Relaxed structures from a DFT study of the reaction Si-O + NH3 → Si-NH2 + H-O of one molecule with one Si-O bond in amorphous SiO2 of low density

They can include metastable forms, forms that only their symmetry keeps from distorting, and reference structures, such as a clean host or a free molecule. Many lattices were held, and may come from another functional. Learned potentials proposed many of the starting structures, and made any amorphous part.

A cell of the film with the gas or its products, at a minimum along the reaction's path (3 H, 1 N, 72 O and 36 Si atoms), relaxed in r2SCAN+rVV10:
112
Lattice="12.0063 -0.0987 -0.417 -0.0958 12.1549 0.129 -0.4126 0.1279 12.502" pbc="T T T"
O 10.101 1.143 -0.091
O 7.848 2.501 0.016
Si 7.517 4.06 0.041
O 1.706 4.346 0.012
Si 10.722 10.097 0.191
O 11.743 11.364 0.226
O 8.851 4.919 0.429
O 1.543 7.007 0.355
O 11.603 8.755 0.38
O 7.776 12.032 0.388
O 0.668 1.845 0.597
Si 0.459 3.452 0.557
Si 7.025 7.901 0.826
Si 1.187 8.525 0.782
O 7.127 9.514 0.774
O 6.397 4.303 1.19
O 9.588 10.293 1.33
Si 8.018 10.741 1.347
O 8.43 7.335 1.425
Si 9.041 5.869 1.738
O 5.793 7.491 1.798
O 0.105 3.998 2.021
O 10.592 5.999 2.139
O 1.748 8.68 2.291
Si 6.678 4.459 2.774
O 8.154 5.168 2.919
O 7.609 11.085 2.89
Si -0.11 5.242 3.013
O 1.169 6.221 3.101
Si 5.222 6.992 3.234
O 3.639 7.193 3.318
O 6.717 2.99 3.442
O 5.523 5.401 3.386
Si 2.075 7.538 3.398
O 11.632 4.456 4.026
O 8.521 1.05 4.092
Si 8.252 11.574 4.304
O 5.957 7.817 4.438
O 9.611 10.692 4.511
Si 7.52 2.236 4.623
O 8.577 8.208 4.558
O 11.228 8.545 4.728
H 11.212 1.556 4.751
H 11.75 0.027 4.916
O 1.736 8.085 4.881
H 0.806 1.351 5.137
Si 9.787 9.176 5.089
Si 7.284 7.535 5.316
O 8.358 3.365 5.396
Si 11.346 4.997 5.513
O 7.335 5.919 5.465
N -0.063 1.091 5.601
O 6.443 1.563 5.624
O 9.825 5.488 5.651
O 7.356 11.326 5.656
Si 0.487 7.949 5.9
Si 8.401 4.843 6.023
O 0.261 6.381 6.221
Si 6.447 0.138 6.39
O 4.892 11.61 6.376
O 11.579 3.761 6.493
O 9.717 9.225 6.709
O 7.331 8.157 6.832
O 3.103 9.723 7.123
O 2.594 0.149 7.179
O 0.792 8.649 7.327
Si 3.694 11.201 7.361
O 8.143 4.677 7.617
Si 8.739 8.363 7.657
O 6.848 0.435 7.947
O 10.687 1.701 8.025
O 9.396 6.916 7.994
O 1.285 2.331 8.16
Si -0.204 2.97 8.211
Si 2.145 8.913 8.163
Si 1.767 0.814 8.413
O 2.855 7.528 8.624
Si 8.555 5.752 8.754
Si 11.045 0.379 8.904
O 4.318 11.145 8.853
O 0.358 12.064 8.88
O 9.745 11.463 8.992
O 8.6 9.081 9.066
O -0.301 3.949 9.489
O 7.339 6.509 9.48
Si 6.884 0.322 9.576
O 1.875 9.748 9.552
O 2.822 0.876 9.663
O 9.406 4.976 9.862
Si 8.822 10.443 9.861
O 4.835 6.401 9.955
Si 3.405 7.086 10.087
O 7.312 10.988 10.061
Si 10.908 4.603 10.241
Si 3.961 12.051 10.15
O 5.455 0.657 10.297
O 11.348 0.834 10.426
O 7.95 1.265 10.377
Si 6.269 6.284 10.66
O 2.402 6.036 10.772
O -0.237 6.033 10.995
Si 2.573 9.72 11.043
O 3.508 8.396 11.05
O 6.483 4.76 11.175
O 9.54 10.167 11.27
O 3.476 11.038 11.312
O 10.833 3.715 11.591
Si 1.174 5.931 11.791
O 6.404 7.371 11.857
Si 11.198 0.833 12.025
Si 8.131 1.283 12.008
O 1.474 9.648 12.218

A cell of the film with the gas or its products, at a minimum along the reaction's path (3 H, 1 N, 72 O and 36 Si atoms), relaxed in r2SCAN+rVV10:
112
Lattice="12.0063 -0.0987 -0.417 -0.0958 12.1549 0.129 -0.4126 0.1279 12.502" pbc="T T T"
O 10.163 1.299 -0.161
O 11.517 11.299 -0.167
Si 7.42 3.947 -0.08
Si 0.607 3.469 0.228
Si 10.67 9.935 0.156
O 0.722 1.829 0.251
O 8.77 4.803 0.267
O 1.788 7.119 0.352
O 7.922 11.988 0.392
O 11.729 8.758 0.476
Si 7.048 7.844 0.706
Si 1.319 8.614 0.786
O 7.182 9.456 0.75
O 6.395 4.029 1.169
O 8.405 7.21 1.339
Si 8.085 10.673 1.337
O 9.661 10.253 1.396
Si 9.029 5.738 1.577
O 5.771 7.385 1.614
O 0.258 4.066 1.696
O 10.595 5.894 1.893
O 1.95 8.793 2.26
Si 6.711 4.311 2.724
O 8.199 5.007 2.786
Si -0.034 5.257 2.756
O 7.605 10.994 2.863
O 1.146 6.353 2.95
Si 5.258 6.888 3.078
O 5.564 5.305 3.263
O 3.683 7.101 3.268
Si 2.151 7.588 3.326
O 6.704 2.91 3.529
O 11.736 4.473 3.779
O 8.522 0.958 4.049
O 6.071 7.686 4.241
Si 8.238 11.496 4.267
O 8.671 8.135 4.508
O 9.609 10.668 4.533
Si 7.601 2.166 4.644
O 1.818 8.204 4.79
O 11.268 8.653 4.755
Si 9.788 9.16 5.114
Si 7.354 7.417 5.173
O 8.567 3.273 5.276
Si 11.586 5.016 5.286
O 7.537 5.811 5.345
O 7.334 11.23 5.605
O 10.056 5.312 5.653
O 6.655 1.541 5.8
Si 0.574 8.052 5.815
Si 8.591 4.734 5.939
O 0.375 6.473 5.981
Si 6.539 0.052 6.429
O 4.93 11.677 6.393
H 10.021 0.741 6.721
O 0.212 3.993 6.652
O 7.224 8.065 6.666
O 9.583 9.207 6.739
H 10.771 11.48 7.027
O 2.743 10.324 7.08
O 2.996 0.888 7.241
O 0.823 8.697 7.278
N 10.431 0.099 7.394
Si 3.671 11.605 7.377
O 8.248 4.505 7.514
Si 8.56 8.269 7.589
O 9.27 6.83 7.82
O 6.988 0.119 7.997
O 11.168 2.457 8.14
Si 2.096 9.239 8.108
Si 0.286 3.656 8.209
O 1.779 3.056 8.449
Si 2.247 1.516 8.548
O 3.061 7.975 8.473
Si 11.397 0.915 8.569
Si 8.502 5.647 8.628
H 9.702 11.247 8.575
O 0.94 0.587 8.762
O 4.212 11.344 8.882
O 8.192 8.752 9.062
O -0.092 4.882 9.181
O 7.177 6.241 9.297
O 9.832 10.73 9.42
Si 7.019 0.055 9.628
O 1.741 9.929 9.554
O 3.247 1.385 9.814
O 9.436 5.085 9.797
O 4.736 6.527 9.93
Si 3.396 7.383 9.953
Si 4.17 0.089 10.099
O 11.146 0.843 10.148
Si 10.99 4.932 10.102
Si 8.636 9.915 10.081
O 8.169 0.98 10.299
O 7.229 10.709 10.254
O 5.672 0.562 10.39
O 2.211 6.421 10.483
Si 6.182 6.254 10.562
O 3.532 8.653 10.969
Si 2.523 9.928 11.004
O 11.069 3.71 11.16
O 6.257 4.755 11.173
O -0.343 6.311 11.247
O 3.36 11.284 11.306
O 9.253 9.48 11.507
Si 1.214 6.13 11.709
O 6.484 7.387 11.695
Si 11.144 0.837 11.754
Si 8.21 1.217 11.919
O 7.359 2.537 12.208
O 1.425 4.579 12.223
O 1.477 9.793 12.211

A cell of the film after the reaction (3 H, 1 N, 72 O and 36 Si atoms), relaxed in r2SCAN+rVV10:
112
Lattice="12.0063 -0.0987 -0.417 -0.0958 12.1549 0.129 -0.4126 0.1279 12.502" pbc="T T T"
O 7.708 2.529 0.015
Si 7.402 4.095 -0.031
Si 10.713 10.072 0.119
O 0.572 1.874 0.171
O 7.785 12.054 0.222
O 8.763 4.945 0.298
Si 0.457 3.491 0.36
O 1.637 7.07 0.405
O 11.726 8.904 0.585
O 7.229 9.507 0.832
Si 7.043 7.899 0.881
Si 1.276 8.572 0.893
O 6.295 4.361 1.128
O 9.656 10.468 1.281
Si 8.065 10.833 1.262
O 8.348 7.211 1.587
Si 9.016 5.732 1.703
O 5.714 7.526 1.75
O 0.14 3.909 1.89
O 10.583 5.851 2.062
O 1.871 8.636 2.393
Si 6.634 4.365 2.708
O 8.203 4.846 2.818
O 7.643 11.266 2.775
Si -0.087 5.128 2.933
O 1.185 6.135 3.031
Si 5.266 6.983 3.216
O 6.444 2.888 3.337
O 5.638 5.416 3.407
Si 2.105 7.42 3.447
O 3.683 7.099 3.45
O 11.667 4.367 3.97
O 8.353 1.202 4.151
Si 8.212 11.729 4.219
O 6.119 7.824 4.32
O 8.722 8.508 4.409
O 9.648 11.015 4.468
Si 7.165 2.224 4.624
O 11.392 9.083 4.704
O 1.675 7.891 4.938
Si 9.869 9.506 5.015
Si 7.506 7.662 5.117
O 7.921 6.105 5.205
O 11.467 6.593 5.332
Si 11.4 4.99 5.438
O 7.714 3.445 5.485
O 7.312 11.267 5.506
O 6.143 1.374 5.553
Si 0.322 8.047 5.809
O 9.953 4.585 5.986
Si 8.36 4.791 6.034
O 4.886 11.247 6.342
Si 6.257 12.1 6.426
H 10.108 0.604 6.499
O 7.362 8.235 6.639
O 9.7 9.425 6.64
O 0.505 4.552 6.893
O 2.622 9.893 7.047
O 2.897 0.427 7.088
Si 3.588 11.161 7.284
N 10.238 0.111 7.376
O 0.647 8.361 7.374
H 10.086 11.265 7.386
Si 8.711 8.483 7.514
O 11.394 2.324 7.629
O 7.863 4.954 7.568
O 6.834 0.218 7.842
O 9.415 7.053 7.819
O 1.999 2.784 8.114
Si 0.553 3.529 8.134
Si 1.95 8.906 8.16
Si 11.368 0.863 8.378
Si 2.309 1.223 8.388
Si 8.637 5.877 8.639
O 2.915 7.668 8.583
O 0.937 0.467 8.817
O 4.112 10.893 8.791
O 8.384 9.135 8.934
O 10.698 10.428 9.288
Si 7.16 0.223 9.442
O 9.746 4.991 9.367
O 3.475 1.116 9.527
O 0.299 4.28 9.536
H 11.507 9.933 9.48
O 1.584 9.651 9.602
O 7.611 6.56 9.665
O 4.986 6.659 9.853
Si 9.224 10.111 9.897
O 8.285 11.402 9.94
O 11.015 1.052 9.956
Si 3.51 7.247 10.039
Si 11.158 4.815 10.069
Si 4.142 11.895 10.062
O 7.66 1.545 10.248
O 5.696 12.043 10.396
Si 6.356 6.375 10.653
O 2.55 6.185 10.791
O -0.131 6.291 10.972
O 3.54 8.577 10.978
Si 2.463 9.786 11.015
O 6.366 4.813 11.109
O 3.264 11.174 11.205
O 10.873 3.932 11.397
O 9.422 9.561 11.4
Si 11.027 0.935 11.563
Si 8.006 1.384 11.849
Si 1.279 6.058 11.772
O 6.463 7.407 11.896
O 9.592 1.434 12.118
O 11.117 11.532 12.148
O 1.502 9.7 12.299
O 1.316 4.554 12.414

A cell of the film after the gas was taken out (72 O and 36 Si atoms), relaxed in r2SCAN+rVV10:
108
Lattice="12.0063 -0.0987 -0.417 -0.0958 12.1549 0.129 -0.4126 0.1279 12.502" pbc="T T T"
O 10.113 1.255 -0.18
O 7.84 2.573 -0.031
Si 7.502 4.131 0.007
O 1.807 4.396 0.062
Si 10.727 10.172 0.144
O 7.903 -0.051 0.202
O 11.739 11.444 0.156
O 1.531 7.054 0.336
O 11.613 8.831 0.316
O 8.835 4.992 0.4
O 0.684 1.914 0.535
Si 0.516 3.526 0.541
O 7.16 9.582 0.742
Si 7.057 7.972 0.819
Si 1.192 8.58 0.752
O 6.378 4.367 1.152
O 9.61 10.373 1.3
Si 8.04 10.821 1.305
O 8.442 7.393 1.454
Si 9.038 5.912 1.732
O 5.798 7.578 1.762
O 0.121 4.037 2.004
O 10.59 6.018 2.139
O 1.72 8.738 2.272
Si 6.648 4.52 2.738
O 7.61 11.177 2.836
O 8.139 5.193 2.894
Si -0.095 5.278 3
O 1.175 6.27 3.07
Si 5.219 7.081 3.197
O 5.513 5.489 3.345
O 3.636 7.282 3.281
O 6.645 3.053 3.409
Si 2.065 7.596 3.375
O 11.677 4.495 4.018
O 8.475 1.141 4.054
Si 8.251 11.664 4.253
O 5.955 7.914 4.394
O 9.614 10.79 4.441
O 8.58 8.302 4.54
Si 7.444 2.296 4.591
O 11.225 8.642 4.734
O 1.72 8.127 4.862
Si 9.783 9.292 5.056
Si 7.276 7.633 5.282
O 8.239 3.431 5.399
O 7.311 6.017 5.431
Si 11.319 5.058 5.479
O 9.787 5.519 5.541
O 6.366 1.58 5.564
O 7.367 11.382 5.606
Si 0.474 8.016 5.887
Si 8.361 4.921 5.977
O 0.209 6.454 6.208
Si 6.431 0.161 6.34
O 4.907 11.565 6.347
O 11.52 3.862 6.519
O 9.68 9.391 6.673
O 7.313 8.253 6.799
O 3.203 9.615 7.162
O 2.468 12.162 7.23
O 0.813 8.69 7.321
Si 3.723 11.129 7.334
O 8.161 4.798 7.583
Si 8.729 8.48 7.602
O 1.26 2.241 7.839
O 6.838 0.486 7.892
O 10.707 1.723 7.927
O 9.442 7.046 7.876
Si -0.158 2.974 8.135
Si 2.157 8.893 8.185
Si 1.761 0.771 8.284
Si 8.696 5.851 8.684
O 2.785 7.492 8.716
O 4.33 11.181 8.833
O 0.336 12.071 8.818
Si 11.039 0.419 8.853
O 8.573 9.154 9.033
O 9.717 11.532 8.967
Si 6.866 0.398 9.522
O 2.811 0.948 9.522
O -0.064 3.814 9.504
O 1.89 9.792 9.533
O 9.692 5.059 9.643
O 7.553 6.563 9.553
O 4.999 6.606 9.839
Si 8.792 10.511 9.835
O 7.286 11.066 10.034
Si 11.143 4.64 10.134
Si 3.534 7.174 10.123
Si 3.946 12.139 10.082
O 5.433 0.757 10.226
O 7.933 1.345 10.318
O 11.364 0.908 10.357
Si 6.378 6.376 10.63
O 0.076 6.032 10.807
O 2.72 6.085 10.983
O 3.609 8.536 11.015
Si 2.601 9.806 11.019
O 6.476 4.837 11.137
O 9.515 10.231 11.24
O 3.432 11.175 11.273
O 10.938 3.87 11.542
Si 1.353 5.966 11.809
Si 8.134 1.365 11.947
O 6.475 7.435 11.853
Si 11.206 0.916 11.958
O 1.518 9.689 12.202

A cell of the film with the gas or its products, at a minimum along the reaction's path (3 H, 1 N, 72 O and 36 Si atoms), relaxed in r2SCAN+rVV10:
112
Lattice="12.6219 -0.3229 -0.1743 -0.3247 11.9577 0.0603 -0.176 0.0617 12.094" pbc="T T T"
O 9.445 7.818 0.066
Si 10.388 6.485 0.192
O 2.87 3.08 0.44
O 9.609 5.168 0.722
Si 8.977 9.239 0.732
O 4.145 0.328 0.893
O 4.843 4.723 1.003
O 8.884 0.674 1.109
O 11.642 6.851 1.126
Si 8.222 4.511 1.171
Si 5.957 9.222 1.352
O -0.026 10.013 1.448
Si 1.315 10.895 1.353
O 7.568 9.103 1.511
Si 3.569 3.92 1.627
O 8.464 3.109 1.949
O 10.018 9.664 1.885
O 2.675 10.189 1.951
O 7.573 5.648 2.127
O 5.271 7.953 2.112
O 1.385 0.243 2.245
O 2.538 4.99 2.218
O 5.369 10.524 2.162
Si 3.926 11.237 2.206
Si 8.977 1.633 2.406
Si 11.486 9.655 2.483
Si 12.275 6.966 2.594
O 1.272 7.218 2.713
O 4.049 2.892 2.78
O 10.5 1.728 2.96
Si 2.265 6.102 3.35
O 11.789 8.32 3.315
O 11.695 5.795 3.522
O 11.685 10.889 3.498
O 4.023 -0.012 3.576
O 6.145 4.147 3.611
Si 7.105 5.423 3.643
Si 0.734 0.142 3.731
O 8.121 1.027 3.65
Si 5.039 7.58 3.671
O 3.654 6.756 3.843
Si 5.048 3.085 4.03
O 0.29 1.593 4.215
Si 11.469 1.95 4.236
O 6.291 6.691 4.205
O 5.763 1.703 4.436
O 11.836 3.485 4.435
O 8.417 5.06 4.526
O 1.451 5.378 4.564
O 5.012 8.895 4.595
Si 7.032 0.778 4.813
Si -0.157 5.255 4.807
O 1.452 11.434 4.838
O 6.291 11.182 5.007
Si 2.996 11.847 5.099
O 4.225 3.609 5.325
O 10.779 1.43 5.625
Si 5.274 10.082 5.642
O 3.3 1.251 5.905
O 3.835 10.771 5.965
Si 8.46 4.635 6.076
O 12.136 5.437 6.126
O 7.477 1.264 6.319
O 7.087 3.846 6.433
O 9.656 3.639 6.467
Si 3.881 2.61 6.552
Si 10.61 2.395 6.913
O 8.513 6.001 6.92
O 5.853 9.533 7.033
Si 6.85 2.467 7.237
O 12.029 3.063 7.34
O 5.241 2.3 7.414
O 2.779 3.283 7.5
Si 12.265 4.665 7.537
O 9.993 1.636 8.204
O 1.127 5.223 8.278
Si 7.78 6.409 8.294
O 7.524 7.998 8.34
O 6.346 5.653 8.424
O 11.125 5.23 8.509
Si 6.134 8.828 8.453
H 5.038 0.046 8.643
Si 2.495 4.447 8.585
O 3.717 5.491 8.598
O 7.587 2.463 8.692
H 6.642 0.298 8.893
O 4.935 7.797 8.851
Si 5.021 6.215 9.179
N 5.738 0.246 9.359
Si 9.042 2.183 9.412
O 8.72 5.925 9.498
O 6.277 9.923 9.596
H 5.529 1.178 9.723
Si 10.102 5.129 9.74
O 9.689 3.56 10.007
O 2.339 3.765 10.035
O 8.88 1.058 10.566
O 3.148 1.34 10.638
O 5.223 5.927 10.768
Si 5.495 10.704 10.807
O 3.847 10.899 10.833
O 4.813 3.337 10.931
O 10.828 5.975 10.905
Si 3.237 2.893 11.034
Si 3.272 0.009 11.546
Si 5.473 4.626 11.699
O 6.465 11.749 11.671
Si 8.375 0.056 11.765
O 8.769 10.542 11.759
O 5.458 9.399 11.89
O 1.455 11.397 11.924
O 7.039 4.35 12.003

A cell of the film with the gas or its products, at a minimum along the reaction's path (3 H, 1 N, 72 O and 36 Si atoms), relaxed in r2SCAN+rVV10:
112
Lattice="12.6219 -0.3229 -0.1743 -0.3247 11.9577 0.0603 -0.176 0.0617 12.094" pbc="T T T"
O 6.996 4.171 -0.055
Si 8.999 0.33 -0.017
Si 10.271 6.556 0.108
O 7.465 0.441 0.45
O 9.325 5.273 0.372
O 2.672 3.008 0.462
O 3.933 0.185 0.632
Si 9.027 9.364 0.645
O 4.618 4.699 0.99
Si 5.925 9.317 1.021
Si 8.12 4.496 1.074
O 7.515 9.219 1.171
O 9.789 0.886 1.298
O 11.338 6.754 1.271
Si 1.142 10.73 1.314
O -0.159 9.808 1.523
Si 3.398 3.84 1.651
O 5.321 7.962 1.7
O 2.567 10.084 1.824
O 8.543 3.144 1.856
O 5.264 10.541 1.853
O 9.902 9.545 1.991
Si 3.797 11.176 2.003
O 7.571 5.605 2.108
O 1.238 0.088 2.188
O 2.358 4.868 2.306
Si 9.265 1.838 2.512
O 1.132 7.172 2.542
Si 12.15 6.827 2.631
Si 11.377 9.49 2.588
O 3.98 2.825 2.772
Si 2.231 6.189 3.227
O 10.604 2.316 3.284
Si 5.061 7.649 3.277
O 3.969 -0.053 3.374
O 3.652 6.888 3.426
O 11.666 8.148 3.427
O 8.314 1.078 3.611
O 6.036 4.173 3.577
Si 7.033 5.42 3.603
O 11.771 5.565 3.553
O 11.631 10.731 3.579
Si 0.352 11.951 3.771
Si 5.033 3.012 3.988
O 6.229 6.763 3.976
O 5.042 9.035 4.084
O 0.295 1.452 4.181
O 5.854 1.652 4.268
Si 11.712 2.086 4.423
O 8.276 5.066 4.578
Si 7.148 0.778 4.705
O 1.617 5.741 4.665
O 1.473 11.295 4.742
O -0.115 3.752 4.934
Si 0.068 5.329 4.925
O 6.412 11.163 4.878
Si 3.017 11.747 4.938
O 4.268 3.46 5.347
Si 5.341 10.013 5.32
O 3.92 10.677 5.735
O 3.335 1.116 5.789
O 10.984 1.534 5.771
Si 8.408 4.643 6.129
O 7.535 1.25 6.232
O 12.198 5.576 6.169
Si 3.906 2.423 6.541
O 9.69 3.714 6.459
O 7.095 3.791 6.556
O 5.822 9.107 6.562
O 8.46 6.035 6.942
Si 10.665 2.516 7.008
Si 6.873 2.345 7.256
O 5.269 2.1 7.402
O 2.757 3.03 7.498
O 12.031 3.22 7.512
Si -0.249 5.127 7.75
O 1.308 5.243 8.144
Si 5.87 8.684 8.112
O 10.034 1.712 8.256
Si 7.817 6.511 8.343
O 7.356 8.063 8.356
Si 2.541 4.281 8.508
O 3.914 5.115 8.456
O 11.305 5.464 8.559
O 6.514 5.586 8.627
O 4.81 7.551 8.618
O 7.59 2.307 8.732
O 5.542 9.995 8.976
Si 5.041 6.027 9.129
Si 9.083 2.286 9.445
O 8.915 6.263 9.476
H 6.714 0.422 9.718
Si 10.202 5.315 9.71
O 9.643 3.774 9.839
O 2.233 3.758 10.007
H 5.287 1.024 10.243
N 5.927 0.238 10.334
Si 4.969 10.601 10.35
O 3.357 10.781 10.483
O 2.798 1.295 10.571
O 9.091 1.296 10.725
O 5.041 5.817 10.744
O 10.937 6.047 10.947
Si 3.021 2.82 11.045
O 4.616 3.204 10.989
Si 2.588 11.854 11.421
O 5.417 9.587 11.542
Si 5.269 4.527 11.709
H 6.62 0.471 11.798
O 8.968 10.794 11.846
O 1.151 11.244 11.862
O 9.323 8.048 11.991

A cell of the film after the reaction (3 H, 1 N, 72 O and 36 Si atoms), relaxed in r2SCAN+rVV10:
112
Lattice="12.6219 -0.3229 -0.1743 -0.3247 11.9577 0.0603 -0.176 0.0617 12.094" pbc="T T T"
O 9.499 7.974 -0.073
Si 8.996 0.32 0.002
O 7.011 4.187 -0.045
Si 10.286 6.55 0.132
O 9.355 5.261 0.424
O 7.462 0.428 0.468
O 2.69 3.003 0.48
O 3.942 0.19 0.656
Si 9.028 9.355 0.671
O 4.631 4.699 1.006
Si 5.929 9.319 1.047
Si 8.126 4.496 1.098
O 7.518 9.213 1.202
O 9.784 0.882 1.316
O 11.376 6.761 1.272
Si 1.147 10.741 1.331
O -0.155 9.819 1.535
Si 3.412 3.839 1.668
O 5.317 7.967 1.724
O 2.57 10.093 1.845
O 8.528 3.136 1.88
O 5.268 10.543 1.879
O 9.907 9.539 2.014
Si 3.802 11.181 2.027
O 7.569 5.607 2.125
O 1.242 0.098 2.206
O 2.366 4.865 2.318
Si 9.258 1.833 2.531
Si 12.171 6.832 2.643
O 1.155 7.176 2.569
Si 11.385 9.492 2.603
O 3.991 2.829 2.792
Si 2.244 6.179 3.25
O 10.595 2.314 3.302
Si 5.065 7.651 3.302
O 3.974 -0.048 3.399
O 11.684 8.151 3.44
O 3.671 6.865 3.456
O 8.31 1.071 3.633
O 6.029 4.194 3.607
Si 7.038 5.431 3.624
O 11.782 5.57 3.562
O 11.634 10.735 3.594
Si 0.678 0 3.728
Si 5.036 3.024 4.013
O 6.25 6.784 3.997
O 5.022 9.037 4.11
O 0.292 1.458 4.195
O 5.859 1.667 4.296
Si 11.704 2.085 4.44
O 8.282 5.069 4.596
Si 7.144 0.778 4.728
O 1.623 5.725 4.683
O 1.473 11.303 4.76
Si 0.069 5.328 4.94
O 6.402 11.165 4.893
O -0.13 3.753 4.953
Si 3.015 11.757 4.96
Si 5.332 10.017 5.342
O 4.263 3.471 5.369
O 3.331 1.127 5.809
O 10.982 1.526 5.788
O 3.916 10.687 5.763
Si 8.41 4.639 6.145
O 12.199 5.578 6.184
O 7.53 1.242 6.258
O 9.689 3.708 6.471
Si 3.901 2.434 6.562
O 7.097 3.786 6.569
O 5.819 9.113 6.583
Si 10.662 2.51 7.024
O 8.463 6.027 6.965
Si 6.87 2.344 7.276
O 5.263 2.109 7.423
O 2.752 3.044 7.517
O 12.026 3.218 7.528
Si 12.358 4.805 7.592
Si 5.874 8.689 8.132
O 1.288 5.246 8.182
O 10.029 1.708 8.272
Si 7.807 6.504 8.359
O 7.356 8.059 8.371
Si 2.529 4.29 8.533
O 3.893 5.137 8.481
O 11.274 5.46 8.562
O 6.494 5.588 8.624
O 4.807 7.565 8.642
O 7.586 2.306 8.752
O 5.559 10 9
Si 5.031 6.038 9.145
Si 9.079 2.278 9.464
O 8.888 6.244 9.505
H 6.715 0.432 9.738
Si 10.186 5.307 9.727
O 9.639 3.764 9.866
O 2.235 3.756 10.03
H 5.28 1.024 10.253
N 5.926 0.245 10.352
Si 4.979 10.604 10.372
O 3.366 10.777 10.508
O 2.822 1.296 10.585
O 9.087 1.283 10.741
O 5.049 5.827 10.76
O 4.629 3.214 11
O 10.929 6.044 10.955
Si 3.037 2.822 11.06
Si 2.602 11.858 11.443
O 5.431 9.595 11.566
Si 5.282 4.536 11.724
H 6.616 0.47 11.818
O 8.969 10.784 11.87
O 1.161 11.256 11.88
